Simulation summary

Compound; Case; Method; Remark; Effective co-ordination number of cation layer 1, counting inwards from each face and averaging the two; Effective co-ordination number of cation layer 2, counting inwards from each face and averaging the two; Effective co-ordination number of cation layer 3, counting inwards from each face and averaging the two; Effective co-ordination number of cation layer 4, counting inwards from each face and averaging the two; Effective co-ordination number of cation layer 5, counting inwards from each face and averaging the two; Effective co-ordination number of cation layer 6, counting inwards from each face and averaging the two
freestanding corundum-type Al2O3 (α phase, R-3c) nanosheet with (10-10) faces and a thickness of 12 cation layers; indexing cell: 4.8 × 4.8 × 13.0 Å, surface substitution: O → 2 Cl, count on each face: 2 per 62 Å² cell; r2SCAN+rVV10; not checked against measurements; 4.2; 5.4; 5.6; 5.8; 5.8; 5.8